First-principles data

* bare C54-TiSi2(001), surface Ti atom (bonded to 2 H and 8 Si, and to Si of the adsorbate; 0.1 Å above the adsorbate-free surface's top heavy atom) beside reacted trisilylamine (split into H8NSi3 (on Si and Ti) and H (on Si and Ti)), coverage 0.64 per nm²: r2SCAN+rVV10 (remark: the thin slab distorts; the surface is metastable, as it has a lower form; other products may be lower) shortest Ti–H bond length 1.94 Å, longest Ti-H bond distance 2.00 Å, shortest Ti–Si bond length 2.56 Å, longest Ti-Si bond distance 2.92 Å, titanium–silicon bond distance to the adsorbate 2.72 Å